Relaxed structures from a DFT study of Pt on Ta's site in Ta2O5 (C2/c)

They can include metastable forms and reference structures, such as a clean host or a free molecule. Learned potentials proposed many of the starting structures, and made any amorphous part.

A periodic cell (O50PtTa19, charge -5), relaxed in r2SCAN with forces of up to 0.29 eV/Å left:
70
Lattice="6.4114 -7.3006 0.0282 -7.7548 -2.4335 5.341 -5.068 -7.3006 -5.3974" pbc="T T T"
Pt -4.472 -6.55 -4.632
Ta -0.557 -13.478 -4.139
Ta -3.605 -11.011 -3.93
O -5.788 -7.494 -3.537
O -1.763 -10.086 -3.406
O -1.863 -14.922 -3.315
O 2.089 -11.731 -2.849
O -4.245 -9.497 -2.797
O -0.711 -12.432 -2.56
O -7.141 -9.954 -2.582
O -0.749 -7.594 -2.516
O -3.244 -11.809 -2.049
O 3.133 -9.315 -1.986
O -3.261 -6.954 -1.804
Ta -1.431 -10.975 -1.467
Ta -7.826 -8.455 -1.473
Ta -1.552 -6.057 -1.536
O -6.084 -12.578 -1.385
Ta 2.108 -10.933 -1.312
O 0.31 -10.191 -1.341
Ta -4.306 -8.448 -1.286
O 0.322 -5.383 -1.294
Ta -4.357 -13.457 -1.22
Ta 2.079 -6.028 -1.215
O -6.098 -7.776 -1.097
O -8.846 -11.814 -0.757
O -2.419 -14.22 -0.687
O -2.46 -9.377 -0.691
O -2.456 -4.478 -0.69
O 3.966 -6.932 -0.648
O -4.965 -14.902 -0.383
O -4.949 -9.987 -0.155
O 1.48 -7.588 -0.163
O -4.962 -5.097 -0.14
O 1.415 -2.673 -0.1
O -7.859 -14.26 0.11
O -1.415 -11.866 0.14
O -7.825 -9.458 0.087
O -1.416 -2.162 0.07
O -1.418 -6.975 0.152
O -10.218 -10.164 0.6
O -3.953 -12.492 0.664
O -3.96 -7.616 0.723
O 2.452 -5.199 0.668
O -3.921 -2.722 0.747
Ta -8.558 -10.933 1.213
Ta -2.096 -8.458 1.199
Ta -8.553 -6.116 1.222
Ta -2.126 -3.612 1.228
O -6.731 -11.646 1.276
O -0.327 -9.194 1.303
O -0.339 -4.326 1.337
Ta -4.981 -10.94 1.411
O -6.737 -6.742 1.366
Ta 1.45 -8.465 1.472
Ta -4.982 -6.016 1.462
O -3.152 -10.034 1.968
O -9.351 -7.609 2.041
O -3.081 -5.179 1.969
O -5.649 -9.436 2.532
O 0.748 -6.935 2.457
O -5.562 -4.584 2.609
O -2.113 -7.55 2.816
O -8.582 -5.128 2.775
O -4.617 -6.948 3.361
O -4.648 -2.047 3.383
O -1.025 -10.285 3.63
Ta -2.794 -10.891 3.878
Ta -2.768 -6.031 3.946
Ta -5.704 -3.521 4.232

A periodic cell (O50PtTa19, charge -4, atomic moments summing to 0.9 μB), relaxed in r2SCAN with forces of up to 0.25 eV/Å left:
70
Lattice="6.4114 -7.3006 0.0282 -7.7548 -2.4335 5.341 -5.068 -7.3006 -5.3974" pbc="T T T"
Pt 1.907 -13.471 -4.339
Ta -0.647 -13.453 -4.124
Ta -3.615 -10.999 -3.957
O -5.805 -7.405 -3.551
O -1.771 -10.08 -3.421
O -1.881 -14.941 -3.337
O 2.074 -11.858 -2.851
O -4.263 -9.487 -2.837
O -0.76 -12.426 -2.553
O -7.152 -9.953 -2.599
O -0.764 -7.582 -2.547
O -3.247 -11.783 -2.043
O 3.149 -9.377 -2.012
O -3.253 -6.967 -1.804
Ta -1.426 -10.945 -1.464
Ta -7.826 -8.442 -1.483
Ta -1.537 -6.071 -1.526
O -6.081 -12.594 -1.4
O 0.34 -10.2 -1.363
Ta -4.325 -13.4 -1.264
Ta 2.115 -10.97 -1.323
Ta -4.298 -8.467 -1.305
O 0.33 -5.397 -1.294
Ta 2.083 -6.039 -1.215
O -6.087 -7.799 -1.112
O -8.829 -11.816 -0.8
O -2.382 -14.188 -0.711
O -2.455 -9.372 -0.697
O -2.461 -4.497 -0.693
O 3.982 -6.942 -0.648
O -4.88 -14.774 -0.269
O -4.937 -9.994 -0.164
O 1.473 -7.608 -0.169
O -4.963 -5.13 -0.167
O 1.445 -2.747 -0.156
O -7.919 -14.259 0.097
O -1.391 -11.842 0.131
O -7.865 -9.441 0.078
O -1.45 -2.18 0.074
O -1.403 -6.994 0.156
O -10.278 -10.219 0.547
O -3.918 -12.454 0.668
O -3.954 -7.641 0.717
O 2.432 -5.236 0.69
O -3.949 -2.763 0.698
Ta -8.589 -10.922 1.184
Ta -2.092 -8.475 1.202
Ta -8.543 -6.087 1.212
Ta -2.135 -3.634 1.229
O -6.746 -11.639 1.252
O -6.741 -6.761 1.338
O -0.347 -4.337 1.335
Ta -4.994 -10.942 1.405
O -0.341 -9.245 1.356
Ta -4.98 -6.072 1.422
Ta 1.439 -8.504 1.453
O -3.128 -10.036 1.996
O -3.104 -5.199 1.96
O -9.351 -7.545 2.075
O -5.64 -9.454 2.538
O 0.743 -6.978 2.476
O -5.596 -4.592 2.545
O -2.103 -7.566 2.82
O -8.46 -5.045 2.755
O -4.628 -6.956 3.344
O -4.638 -2.07 3.354
Ta -2.785 -10.91 3.887
Ta -2.763 -6.051 3.919
O -1.011 -10.199 4.059
Ta -5.631 -3.595 4.16

A periodic cell (O120PtTa47, charge -5), relaxed in r2SCAN with forces of up to 0.17 eV/Å left:
168
Lattice="-12.8228 0 -0.0563 -3.7247 7.3006 -10.7666 -3.7247 -7.3006 -10.7666" pbc="T T T"
O -10.589 -0.368 -19.488
O -7.937 -0.103 -19.343
O -13.117 0.269 -18.967
O -15.953 -0.316 -18.71
O -12.104 -2.115 -18.171
O -18.472 0.337 -18.006
Ta -16.76 1.217 -17.753
Ta -10.305 -1.166 -17.575
Ta -6.852 -1.056 -17.572
O -14.91 1.923 -17.477
Ta -13.173 1.263 -17.374
O -8.624 -0.482 -17.104
O -17.691 -2.081 -16.921
O -17.688 2.799 -16.882
O -11.287 0.345 -16.825
O -7.346 -2.67 -16.356
O -13.761 -0.284 -16.289
O -7.385 2.159 -16.298
O -10.34 -2.208 -16.026
O -16.643 0.309 -16.039
O -10.238 2.684 -16.035
O -12.79 -2.827 -15.505
O -6.395 -0.356 -15.478
O -12.771 2.111 -15.479
Ta -17.337 -1.155 -15.037
Ta -17.362 3.609 -14.967
Ta -10.861 -3.703 -14.914
O -15.578 -1.947 -14.882
Ta -10.966 1.221 -14.904
O -9.088 -4.361 -14.84
Ta -7.289 -3.599 -14.791
O -15.566 2.946 -14.817
Ta -13.794 -1.305 -14.73
O -9.178 0.533 -14.736
Ta -7.391 1.184 -14.746
Ta -13.825 3.722 -14.663
O -5.524 -2.774 -14.175
O -11.939 -0.347 -14.19
O -5.535 2.057 -14.16
O -11.889 4.501 -14.172
O -14.371 -4.543 -13.757
O -8.038 -2.159 -13.628
O -14.461 0.251 -13.639
O -8.011 2.714 -13.596
O -14.376 5.155 -13.566
O -17.318 -5.132 -13.397
O -17.36 -0.277 -13.392
O -17.392 4.512 -13.361
O -10.893 -2.73 -13.347
O -10.928 2.159 -13.321
O -6.994 -4.518 -12.798
O -13.398 -2.071 -12.844
O -7.033 0.344 -12.771
O -13.424 2.763 -12.797
O -7.025 5.226 -12.769
Ta -11.63 -1.236 -12.252
Ta -11.54 -6.086 -12.22
O -9.762 -5.372 -12.155
Ta -5.163 -3.63 -12.191
O -16.22 -2.903 -12.184
O -9.822 -0.511 -12.151
Ta -5.181 1.218 -12.223
O -16.222 1.913 -12.159
Ta -11.571 3.681 -12.212
Ta -5.176 6.073 -12.24
Ta -14.435 1.209 -12.078
O -9.788 4.368 -12.125
Ta -7.97 -6.04 -12.009
Ta -14.495 -3.777 -12.02
Ta -8.064 -1.21 -12.048
Ta -8.012 3.665 -12.024
Ta -14.503 6.237 -11.923
O -12.535 -4.53 -11.492
O -6.187 -2.077 -11.467
O -12.602 0.348 -11.498
O -6.182 2.773 -11.462
O -12.56 5.182 -11.511
O -15.118 -5.252 -11.241
O -15.128 4.613 -10.964
O -8.678 -2.705 -10.918
O -15.097 -0.283 -10.944
O -8.693 2.161 -10.917
O -8.663 7.036 -10.921
O -11.465 -7.048 -10.666
O -11.568 -2.138 -10.665
O -5.18 -4.596 -10.643
O -5.177 0.266 -10.64
O -11.569 2.692 -10.647
O -5.13 5.13 -10.643
O -13.874 6.866 -10.192
O -7.676 -5.216 -10.11
O -14.091 -2.811 -10.145
O -7.685 -0.347 -10.099
O -14.087 2.073 -10.13
O -7.652 4.529 -10.084
Pt -15.889 -6.574 -10.008
Ta -5.544 -6.248 -9.482
O -10.445 -4.364 -9.465
Ta -12.242 -3.697 -9.55
Ta -5.846 -1.245 -9.537
Ta -12.254 1.202 -9.539
Ta -5.846 3.669 -9.499
O -10.422 5.338 -9.477
Ta -12.24 6.05 -9.542
Ta -8.653 -3.73 -9.362
O -4.066 -1.931 -9.44
Ta -15.094 -1.28 -9.385
O -10.469 0.486 -9.45
O -4.071 2.915 -9.444
Ta -15.122 3.618 -9.402
Ta -8.702 1.191 -9.344
Ta -8.694 6.121 -9.326
O -6.848 -2.782 -8.783
O -13.271 -0.345 -8.819
O -6.848 2.099 -8.779
O -13.24 4.477 -8.824
O -13.082 -5.161 -8.722
O -3.02 -4.469 -8.275
O -9.349 -2.176 -8.238
O -2.958 0.254 -8.229
O -9.363 2.694 -8.249
O -2.914 5.041 -8.208
O -5.8 -5.14 -7.979
O -12.227 -2.658 -7.999
O -5.84 -0.269 -7.97
O -12.256 2.15 -7.973
O -5.802 4.618 -7.925
O -14.743 -2.06 -7.453
O -14.752 2.745 -7.458
O -8.365 -4.537 -7.417
O -8.339 0.338 -7.422
Ta -6.47 -3.689 -6.868
Ta -12.903 -1.214 -6.865
Ta -12.971 3.703 -6.864
O -11.13 -0.499 -6.769
Ta -6.508 1.227 -6.84
O -4.728 1.935 -6.763
O -11.162 4.353 -6.777
Ta -2.953 -3.678 -6.732
O -4.758 -2.907 -6.719
Ta -9.351 -1.239 -6.668
Ta -2.954 1.212 -6.658
Ta -9.393 3.652 -6.662
O -7.523 -2.108 -6.099
O -13.941 0.341 -6.132
O -7.521 2.754 -6.103
O -10.016 2.111 -5.61
O -10.052 -2.69 -5.532
O -3.645 -0.268 -5.543
O -12.922 -2.162 -5.283
O -6.487 0.257 -5.277
O -12.943 2.704 -5.309
O -8.997 -0.353 -4.727
O -2.608 2.091 -4.729
O -2.613 -2.749 -4.633
Ta -7.199 -1.254 -4.164
Ta -13.589 1.194 -4.188
O -5.414 -1.946 -4.05
O -11.805 0.515 -4.142
Ta -3.643 -1.237 -3.967
Ta -10.032 1.226 -3.978
O -1.81 -0.341 -3.405
O -8.158 2.053 -3.431
O -4.263 0.262 -2.809
O -7.172 -0.285 -2.592
O -9.684 0.362 -2.048
O -12.531 -0.572 -1.776
O -2.412 0.326 -0.642

A periodic cell (O120PtTa47, charge -4, atomic moments summing to 0.9 μB), relaxed in r2SCAN with forces of up to 0.11 eV/Å left:
168
Lattice="-12.8228 0 -0.0563 -3.7247 7.3006 -10.7666 -3.7247 -7.3006 -10.7666" pbc="T T T"
O -8.209 -0.115 -19.691
O -10.707 -0.345 -19.484
O -13.186 0.258 -18.993
O -15.989 -0.311 -18.719
O -12.109 -2.109 -18.179
O -18.485 0.308 -17.992
Ta -16.756 1.207 -17.716
Ta -10.241 -1.145 -17.631
O -14.911 1.903 -17.467
Ta -6.714 -1.173 -17.433
Ta -13.164 1.244 -17.426
O -8.504 -0.515 -17.239
O -17.675 -2.1 -16.88
O -11.263 0.356 -16.853
O -17.68 2.794 -16.873
O -7.33 -2.733 -16.304
O -13.745 -0.286 -16.302
O -7.359 2.152 -16.292
O -10.31 -2.184 -16.072
O -16.643 0.285 -16.03
O -10.241 2.706 -16.021
O -12.773 -2.814 -15.498
O -12.761 2.095 -15.485
O -6.359 -0.374 -15.416
Ta -17.301 -1.183 -14.974
Ta -17.339 3.621 -14.965
Ta -10.889 -3.658 -14.931
O -15.543 -1.954 -14.851
Ta -10.925 1.199 -14.93
O -9.118 -4.369 -14.838
O -9.145 0.506 -14.781
O -15.556 2.931 -14.835
Ta -7.331 -3.659 -14.73
Ta -13.765 -1.267 -14.731
Ta -7.364 1.186 -14.733
Ta -13.788 3.653 -14.736
O -5.515 -2.774 -14.159
O -11.924 -0.339 -14.2
O -11.898 4.496 -14.19
O -5.516 2.079 -14.142
O -14.391 -4.56 -13.718
O -8.031 -2.164 -13.615
O -14.45 0.269 -13.639
O -8.014 2.702 -13.6
O -14.391 5.127 -13.626
O -17.313 -5.133 -13.373
O -10.883 -2.698 -13.362
O -17.324 -0.275 -13.356
O -17.321 4.589 -13.383
O -10.91 2.145 -13.341
O -7.01 -4.526 -12.792
O -13.379 -2.043 -12.832
O -7.013 0.351 -12.768
O -13.414 2.763 -12.809
O -7.011 5.211 -12.777
Ta -11.567 -6.054 -12.233
O -9.78 -5.363 -12.162
Ta -5.164 -3.596 -12.215
O -16.22 -2.885 -12.183
Ta -11.602 -1.216 -12.228
O -9.803 -0.481 -12.154
Ta -5.169 1.222 -12.201
O -16.217 1.937 -12.158
Ta -11.56 3.65 -12.233
Ta -5.162 6.084 -12.22
Ta -14.435 1.23 -12.073
O -9.787 4.368 -12.145
Ta -8.009 -6.065 -12.022
Ta -14.464 -3.691 -12.044
Ta -8.049 -1.197 -12.045
Ta -8.015 3.667 -12.032
Ta -14.41 6.133 -12.016
O -12.506 -4.482 -11.512
O -6.183 -2.046 -11.471
O -12.6 0.357 -11.489
O -6.191 2.767 -11.459
O -12.558 5.169 -11.55
O -15.017 -5.073 -11.072
O -15.121 4.549 -10.988
O -8.677 -2.696 -10.922
O -15.107 -0.264 -10.948
O -8.701 2.157 -10.925
O -8.694 7.022 -10.934
O -11.536 -7.021 -10.67
O -5.253 -4.529 -10.651
O -11.535 -2.123 -10.658
O -11.566 2.692 -10.653
O -5.171 5.088 -10.67
O -5.166 0.28 -10.619
O -13.979 6.8 -10.233
O -7.719 -5.227 -10.107
O -14.054 -2.743 -10.134
O -7.681 -0.343 -10.093
O -14.088 2.079 -10.121
O -7.685 4.517 -10.092
Pt -16.003 -6.187 -9.808
Ta -12.306 6.093 -9.563
Ta -5.734 -6.157 -9.521
O -10.458 -4.354 -9.463
Ta -12.265 -3.693 -9.542
Ta -5.841 -1.245 -9.526
Ta -12.253 1.202 -9.543
Ta -5.85 3.642 -9.51
O -10.491 5.345 -9.492
Ta -8.684 -3.701 -9.359
O -4.061 -1.937 -9.43
Ta -15.099 -1.25 -9.384
O -10.475 0.483 -9.445
Ta -8.703 1.193 -9.353
O -4.075 2.919 -9.418
Ta -15.117 3.634 -9.397
Ta -8.742 6.078 -9.343
O -6.851 -2.774 -8.782
O -13.276 -0.329 -8.805
O -6.86 2.088 -8.778
O -13.263 4.487 -8.809
O -13.086 -5.145 -8.7
O -3.005 -4.57 -8.254
O -9.374 2.696 -8.253
O -9.357 -2.158 -8.242
O -2.958 0.262 -8.213
O -2.932 5.089 -8.199
O -12.215 -2.644 -7.997
O -5.84 -0.268 -7.959
O -12.248 2.156 -7.97
O -5.826 4.624 -7.955
O -5.865 -5.139 -7.938
O -14.747 -2.086 -7.457
O -8.383 -4.526 -7.416
O -8.346 0.345 -7.416
O -14.756 2.754 -7.437
Ta -6.483 -3.664 -6.852
Ta -12.906 -1.212 -6.869
Ta -12.94 3.679 -6.867
O -11.137 -0.483 -6.751
Ta -6.507 1.229 -6.833
O -11.156 4.363 -6.767
Ta -2.947 -3.692 -6.726
O -4.742 -2.927 -6.724
Ta -9.358 -1.213 -6.67
O -4.729 1.935 -6.743
Ta -9.377 3.663 -6.675
Ta -2.949 1.223 -6.642
O -7.53 -2.094 -6.101
O -13.939 0.34 -6.118
O -7.53 2.762 -6.111
O -10.05 -2.704 -5.559
O -10.033 2.128 -5.597
O -3.631 -0.275 -5.533
O -12.918 -2.165 -5.291
O -6.498 0.259 -5.272
O -12.925 2.694 -5.299
O -2.61 -2.768 -4.662
O -9.01 -0.35 -4.726
O -2.607 2.071 -4.696
Ta -7.196 -1.248 -4.154
Ta -13.586 1.201 -4.173
O -5.408 -1.944 -4.056
O -11.813 0.491 -4.076
Ta -3.633 -1.25 -3.967
Ta -10.039 1.228 -3.983
O -1.779 -0.349 -3.377
O -8.173 2.079 -3.432
O -4.272 0.257 -2.829
O -7.177 -0.274 -2.592
O -9.681 0.359 -2.057
O -12.489 -0.507 -1.397
O -2.438 0.33 -0.677

A periodic cell (O50PtTa19, charge -4, net moment 1 μB), relaxed in HSE06 with forces of up to 0.29 eV/Å left:
70
Lattice="6.4114 -7.3006 0.0282 -7.7548 -2.4335 5.341 -5.068 -7.3006 -5.3974" pbc="T T T"
Pt 1.895 -13.449 -4.358
Ta -0.667 -13.443 -4.128
Ta -3.615 -10.989 -3.95
O -5.823 -7.372 -3.565
O -1.773 -10.069 -3.416
O -1.884 -14.936 -3.325
O 2.082 -11.861 -2.822
O -4.254 -9.485 -2.815
O -0.777 -12.416 -2.572
O -7.164 -9.945 -2.618
O -0.778 -7.574 -2.57
O -3.25 -11.789 -2.051
O 3.149 -9.381 -2.014
O -3.251 -6.984 -1.805
Ta -1.431 -10.952 -1.469
Ta -7.825 -8.45 -1.486
Ta -1.545 -6.078 -1.53
O -6.084 -12.627 -1.399
O 0.336 -10.229 -1.361
Ta -4.324 -13.409 -1.252
Ta 2.117 -10.971 -1.315
Ta -4.288 -8.475 -1.289
O 0.331 -5.431 -1.297
Ta 2.083 -6.044 -1.211
O -6.082 -7.835 -1.125
O -8.827 -11.827 -0.794
O -2.372 -14.198 -0.704
O -2.451 -9.38 -0.689
O -2.462 -4.505 -0.686
O 3.983 -6.95 -0.64
O -4.856 -14.767 -0.258
O -4.92 -9.99 -0.139
O 1.486 -7.601 -0.146
O -4.951 -5.123 -0.148
O 1.457 -2.739 -0.137
O -7.932 -14.27 0.077
O -1.406 -11.85 0.11
O -7.876 -9.45 0.057
O -1.416 -7.001 0.14
O -1.465 -2.186 0.054
O -10.266 -10.227 0.531
O -3.917 -12.448 0.667
O -3.954 -7.632 0.714
O 2.415 -5.224 0.681
O -3.947 -2.753 0.7
Ta -8.585 -10.923 1.176
Ta -2.095 -8.467 1.197
Ta -8.546 -6.081 1.21
Ta -2.139 -3.629 1.224
O -6.737 -11.61 1.255
O -6.74 -6.729 1.333
O -0.348 -4.301 1.338
Ta -4.988 -10.937 1.413
O -0.342 -9.21 1.355
Ta -4.977 -6.066 1.426
Ta 1.443 -8.499 1.46
O -3.123 -10.026 2.005
O -3.102 -5.19 1.967
O -9.334 -7.531 2.086
O 0.755 -6.985 2.497
O -5.625 -9.463 2.559
O -5.582 -4.603 2.557
O -8.475 -5.036 2.736
O -2.113 -7.557 2.803
O -4.631 -6.966 3.337
O -4.636 -2.079 3.349
Ta -2.787 -10.915 3.881
Ta -2.769 -6.058 3.915
O -1.007 -10.235 4.053
Ta -5.625 -3.605 4.154

A periodic cell (O50PtTa19, charge -5), relaxed in HSE06 with forces of up to 0.11 eV/Å left:
70
Lattice="6.4114 -7.3006 0.0282 -7.7548 -2.4335 5.341 -5.068 -7.3006 -5.3974" pbc="T T T"
Pt -4.494 -6.521 -4.631
Ta -0.573 -13.476 -4.145
Ta -3.608 -10.998 -3.925
O -5.81 -7.468 -3.548
O -1.767 -10.07 -3.406
O -1.871 -14.925 -3.302
O 2.104 -11.727 -2.806
O -4.243 -9.493 -2.778
O -0.728 -12.418 -2.584
O -7.152 -9.948 -2.599
O -0.771 -7.582 -2.548
O -3.243 -11.803 -2.064
O 3.138 -9.316 -1.99
O -3.257 -6.968 -1.8
Ta -1.434 -10.981 -1.479
Ta -7.822 -8.461 -1.478
Ta -1.562 -6.064 -1.54
O -6.087 -12.615 -1.383
Ta 2.109 -10.922 -1.292
O 0.305 -10.21 -1.336
Ta -4.293 -8.456 -1.275
O 0.322 -5.416 -1.299
Ta -4.356 -13.464 -1.21
Ta 2.075 -6.032 -1.211
O -6.092 -7.814 -1.106
O -8.833 -11.829 -0.757
O -2.41 -14.229 -0.681
O -2.455 -9.381 -0.682
O -2.456 -4.486 -0.682
O 3.963 -6.939 -0.64
O -4.946 -14.897 -0.376
O -4.929 -9.983 -0.131
O 1.493 -7.581 -0.139
O -4.951 -5.089 -0.12
O 1.428 -2.664 -0.087
O -7.879 -14.27 0.089
O -1.431 -11.87 0.113
O -7.84 -9.466 0.064
O -1.426 -6.983 0.136
O -1.433 -2.17 0.051
O -10.21 -10.181 0.566
O -3.955 -12.49 0.659
O -3.956 -7.613 0.717
O 2.421 -5.181 0.655
O -3.917 -2.712 0.754
Ta -8.559 -10.934 1.198
Ta -2.096 -8.451 1.19
Ta -8.552 -6.105 1.218
Ta -2.133 -3.609 1.226
O -6.723 -11.616 1.278
O -0.328 -9.168 1.317
O -0.341 -4.292 1.34
Ta -4.972 -10.933 1.42
O -6.735 -6.71 1.358
Ta 1.454 -8.46 1.482
Ta -4.975 -6.016 1.463
O -3.145 -10.027 1.982
O -3.077 -5.173 1.97
O -9.328 -7.587 2.055
O 0.759 -6.945 2.479
O -5.637 -9.445 2.553
O -5.54 -4.601 2.617
O -2.121 -7.545 2.796
O -8.593 -5.11 2.752
O -4.621 -6.96 3.352
O -4.648 -2.062 3.376
O -1.017 -10.323 3.668
Ta -2.799 -10.891 3.879
Ta -2.775 -6.044 3.94
Ta -5.688 -3.541 4.221

A periodic cell (O50PtTa19, charge -4, net moment 1 μB), relaxed in DD-RSH-CAM with forces of up to 0.16 eV/Å left:
70
Lattice="6.4114 -7.3006 0.0282 -7.7548 -2.4335 5.341 -5.068 -7.3006 -5.3974" pbc="T T T"
Pt 1.888 -13.438 -4.366
Ta -0.692 -13.443 -4.135
Ta -3.619 -10.975 -3.944
O -5.851 -7.342 -3.59
O -1.775 -10.059 -3.412
O -1.895 -14.93 -3.313
O 2.086 -11.861 -2.788
O -4.25 -9.479 -2.802
O -0.793 -12.399 -2.598
O -7.179 -9.936 -2.634
O -0.8 -7.561 -2.597
O -3.245 -11.782 -2.063
O 3.156 -9.386 -2.017
O -3.247 -6.997 -1.795
Ta -1.434 -10.95 -1.477
Ta -7.826 -8.455 -1.489
Ta -1.555 -6.085 -1.536
O -6.09 -12.663 -1.393
O 0.333 -10.251 -1.359
Ta 2.118 -10.965 -1.3
Ta -4.28 -8.485 -1.277
O 0.327 -5.466 -1.3
Ta -4.32 -13.407 -1.25
O -6.077 -7.864 -1.153
Ta 2.075 -6.049 -1.206
O -8.821 -11.847 -0.79
O -2.366 -14.206 -0.695
O -2.449 -9.383 -0.678
O -2.465 -4.515 -0.677
O 3.979 -6.956 -0.634
O -4.833 -14.76 -0.25
O -4.902 -9.984 -0.114
O 1.5 -7.594 -0.124
O -4.938 -5.112 -0.128
O 1.467 -2.735 -0.126
O -7.879 -9.463 0.038
O -1.48 -2.195 0.038
O -7.945 -14.293 0.055
O -1.419 -11.854 0.086
O -1.426 -7.009 0.128
O -10.242 -10.246 0.511
O -3.915 -12.446 0.663
O -3.95 -7.628 0.709
O 2.396 -5.211 0.671
O -3.945 -2.743 0.708
Ta -8.583 -10.927 1.167
Ta -2.093 -8.463 1.192
Ta -8.541 -6.071 1.205
Ta -2.144 -3.623 1.221
O -6.729 -11.588 1.257
O -6.735 -6.701 1.322
O -0.35 -4.269 1.341
Ta -4.979 -10.936 1.427
O -0.34 -9.185 1.359
Ta -4.972 -6.065 1.429
Ta 1.445 -8.495 1.473
O -3.12 -10.017 2.017
O -3.1 -5.183 1.972
O -9.308 -7.506 2.108
O 0.765 -6.993 2.516
O -5.614 -9.478 2.579
O -5.566 -4.618 2.571
O -8.486 -5.015 2.718
O -2.123 -7.55 2.786
O -4.636 -6.977 3.329
O -4.639 -2.091 3.345
Ta -2.786 -10.913 3.882
Ta -2.775 -6.069 3.905
O -1.001 -10.262 4.06
Ta -5.619 -3.615 4.158

A periodic cell (O50PtTa19, charge -5), relaxed in DD-RSH-CAM with forces of up to 0.16 eV/Å left:
70
Lattice="6.4114 -7.3006 0.0282 -7.7548 -2.4335 5.341 -5.068 -7.3006 -5.3974" pbc="T T T"
Pt -4.57 -6.439 -4.577
Ta -0.608 -13.466 -4.153
Ta -3.612 -10.989 -3.926
O -5.885 -7.467 -3.584
O -1.769 -10.055 -3.407
O -1.896 -14.918 -3.277
O 2.142 -11.691 -2.774
O -4.245 -9.478 -2.777
O -0.748 -12.405 -2.592
O -7.165 -9.942 -2.61
O -0.815 -7.56 -2.588
O -3.244 -11.789 -2.079
O 3.158 -9.31 -1.984
O -3.263 -6.978 -1.785
Ta -1.432 -10.989 -1.498
Ta -7.813 -8.457 -1.484
Ta -1.588 -6.065 -1.546
O -6.086 -12.65 -1.376
Ta 2.108 -10.904 -1.265
O 0.303 -10.22 -1.333
Ta -4.278 -8.486 -1.259
O 0.314 -5.46 -1.303
Ta -4.361 -13.472 -1.185
Ta 2.063 -6.039 -1.204
O -6.073 -7.847 -1.119
O -8.805 -11.847 -0.772
O -2.411 -14.242 -0.665
O -2.452 -9.387 -0.673
O -2.459 -4.496 -0.665
O 3.957 -6.95 -0.633
O -4.956 -14.873 -0.331
O -4.907 -9.984 -0.104
O 1.504 -7.58 -0.119
O -4.938 -5.084 -0.111
O 1.451 -2.682 -0.094
O -7.848 -9.465 0.046
O -1.447 -2.187 0.028
O -7.919 -14.277 0.065
O -1.441 -11.874 0.087
O -1.418 -7.001 0.121
O -10.21 -10.21 0.508
O 2.388 -5.174 0.641
O -3.948 -12.481 0.655
O -3.943 -7.62 0.712
O -3.913 -2.703 0.751
Ta -8.569 -10.924 1.178
Ta -2.076 -8.458 1.177
Ta -8.544 -6.083 1.214
Ta -2.138 -3.608 1.226
O -6.722 -11.581 1.282
O -0.323 -9.165 1.342
O -6.728 -6.684 1.34
O -0.343 -4.262 1.346
Ta -4.97 -10.931 1.444
Ta -4.957 -6.048 1.436
Ta 1.456 -8.452 1.502
O -3.134 -10.016 2.002
O -3.072 -5.177 1.962
O -9.31 -7.544 2.086
O 0.763 -6.954 2.509
O -5.631 -9.457 2.567
O -5.507 -4.625 2.593
O -8.569 -5.057 2.719
O -2.123 -7.548 2.776
O -4.625 -6.977 3.334
O -4.641 -2.075 3.358
O -0.979 -10.344 3.768
Ta -2.787 -10.883 3.888
Ta -2.774 -6.07 3.921
Ta -5.641 -3.597 4.173

A periodic cell (O50PtTa19, charge +1, net moment 2 μB), relaxed in HSE06 with forces of up to 0.26 eV/Å left:
70
Lattice="6.4114 -7.3006 0.0282 -7.7548 -2.4335 5.341 -5.068 -7.3006 -5.3974" pbc="T T T"
Ta -0.691 -13.531 -4.286
Ta -3.603 -10.968 -4.003
O -5.376 -6.757 -4.039
Pt -3.535 -6.069 -3.83
O -1.78 -14.929 -3.385
O -1.785 -10.085 -3.364
O 2.089 -11.912 -2.809
O -4.269 -9.504 -2.802
O -7.197 -10.002 -2.601
O -0.806 -7.56 -2.556
O -0.811 -12.491 -2.549
O -3.202 -11.873 -2.047
O 3.124 -9.407 -2.015
O -3.303 -6.928 -2.022
Ta -7.865 -8.534 -1.486
Ta -1.478 -10.834 -1.404
O 0.321 -10.283 -1.367
O -6.099 -7.809 -1.389
Ta -1.443 -6.073 -1.418
O 0.325 -5.367 -1.353
Ta -4.263 -13.335 -1.287
O -6.059 -12.732 -1.323
Ta 2.116 -10.955 -1.253
Ta -4.343 -8.498 -1.277
Ta 2.089 -6.048 -1.25
O -2.528 -14.302 -0.675
O -8.879 -11.823 -0.71
O -2.457 -9.359 -0.686
O 3.97 -6.972 -0.681
O -2.463 -4.523 -0.695
O -5.027 -14.975 -0.156
O -4.954 -9.998 -0.152
O 1.459 -7.549 -0.12
O -4.963 -5.125 -0.138
O 1.439 -2.698 -0.138
O -7.861 -14.332 0.111
O -1.492 -11.907 0.096
O -7.856 -9.458 0.085
O -1.468 -7.023 0.131
O -1.464 -2.17 0.111
O -10.367 -10.083 0.616
O -3.964 -2.771 0.64
O -3.982 -12.531 0.652
O -3.962 -7.63 0.66
O 2.47 -5.204 0.675
Ta -8.566 -10.933 1.213
Ta -8.521 -6.108 1.181
Ta -2.111 -3.676 1.239
O -6.774 -11.623 1.304
O -0.352 -9.19 1.323
Ta -2.144 -8.514 1.281
O -6.751 -6.777 1.295
Ta -5.008 -10.968 1.411
Ta 1.427 -8.533 1.427
Ta -4.976 -6.076 1.425
O -0.329 -4.338 1.353
O -9.537 -7.653 1.949
O -3.137 -10.078 1.985
O -3.118 -5.202 2.003
O -5.629 -9.476 2.547
O 0.782 -7.054 2.593
O -5.624 -4.603 2.559
O -2.132 -7.553 2.824
O -8.53 -5.165 2.765
O -4.631 -2.088 3.33
O -4.62 -6.961 3.356
Ta -2.782 -11.002 3.885
O -1.03 -10.255 3.995
Ta -2.804 -6.055 3.952
Ta -5.668 -3.599 4.108
